| compound | symmetry | system | method | result |
|---|---|---|---|---|
| CrTiCN | R3m, rhombohedral | - | DFT-PBE | unit cell dimension a 3.004 Å; lattice parameter c 14.33 Å; density 5.598 g/cc; mean nearest-neighbour (NN) spacing 2.072 Å |
| TiReS$_3$Se | P3m1, trigonal | - | PBE+D3(BJ) | unit cell dimension a 3.287 Å; lattice parameter c 23.39 Å; density 6.209 g/cc; mean nearest-neighbour (NN) spacing 2.425 Å; minimum distance from Ti to its nearest neighbors 2.401 Å; distance from titanium to the furthest atom in its first coordination sphere 2.539 Å |
| ordered Ge$_{0.625}$Si$_{0.375}$ | P3m1, trigonal | (0001) biaxial strain, ε = +3% | DFT-PBE | unit cell dimension a 4.105 Å; lattice parameter c 12.96 Å; density 3.929 g/cc; mean nearest-neighbour (NN) spacing 2.460 Å; minimum distance from Ge to its nearest neighbors 2.433 Å; distance from germanium to the furthest atom in its first coordination sphere 2.509 Å |
| WMoS2Se2 | P3m1 | - | PBE+D3(BJ) | unit cell dimension a 3.214 Å; lattice parameter c 12.45 Å; density 7.484 g/cc; mean nearest-neighbour (NN) spacing 2.448 Å; minimum distance from S to its nearest neighbors 2.406 Å; distance from sulfur to the furthest atom in its first coordination sphere 2.413 Å |
| Cu$_3$VO$_4$ (copper(I) orthovanadate) | I$\bar{4}$2m, tetragonal | - | DFT (r2SCAN) | unit cell dimension a 4.534 Å; lattice parameter c 8.932 Å; density 5.528 g/cc; mean nearest-neighbour (NN) spacing 1.859 Å |
| Zn$_6$WTeN$_8$ | Pm, monoclinic | +2.4% strain applied along the [001] axis | DFT-PBEsol | unit cell dimension a 5.313 Å; length of lattice vector b 6.470 Å; lattice parameter c 5.785 Å; density 6.812 g/cc; mean nearest-neighbour (NN) spacing 1.961 Å; minimum distance from N to its nearest neighbors 1.870 Å |
| ordered W$_{0.5}$Mo$_{0.5}$O$_3$ | P4cc, tetragonal | (001) biaxial strain, ε = +1% | DFT-PBEsol | unit cell dimension a 5.249 Å; lattice parameter c 7.926 Å; density 5.715 g/cc; mean nearest-neighbour (NN) spacing 1.818 Å; minimum distance from O to its nearest neighbors 1.717 Å; distance from oxygen to the furthest atom in its first coordination sphere 1.904 Å |
| SnGeSb$_4$Se$_8$ | Cm, monoclinic | (010) biaxial strain, ε = +1.5% | DFT-PBEsol | unit cell dimension a 12.95 Å; length of lattice vector b 5.658 Å; lattice parameter c 11.63 Å; density 5.629 g/cc; mean nearest-neighbour (NN) spacing 2.672 Å; minimum distance from Sb to its nearest neighbors 2.609 Å |
| YLuTa2O8 | C2 | +2% uniaxial strain along [010] | DFT (r2SCAN) | unit cell dimension a 6.942 Å; length of lattice vector b 11.13 Å; lattice parameter c 5.030 Å; density 8.514 g/cc; mean nearest-neighbour (NN) spacing 1.960 Å; minimum distance from Ta to its nearest neighbors 1.867 Å |
| VCuI2F | C2/m | - | DFT-PBEsol | unit cell dimension a 7.928 Å; length of lattice vector b 7.522 Å; lattice parameter c 7.691 Å; density 5.739 g/cc; mean nearest-neighbour (NN) spacing 2.403 Å; β (conventional cell) 102.2 deg |
| SnGeSi$_2$O$_8$ | C2, monoclinic | +1% strain applied along the [100] axis | DFT-PBE | unit cell dimension a 7.346 Å; length of lattice vector b 7.240 Å; lattice parameter c 7.345 Å; density 3.192 g/cc; mean nearest-neighbour (NN) spacing 1.683 Å; minimum distance from O to its nearest neighbors 1.646 Å |
| WMo3Te8 | Pm | -1% uniaxial strain along [010] | PBE+D3(BJ) | unit cell dimension a 6.328 Å; length of lattice vector b 3.440 Å; lattice parameter c 13.43 Å; density 8.499 g/cc; mean nearest-neighbour (NN) spacing 2.731 Å; minimum distance from Mo to its nearest neighbors 2.699 Å |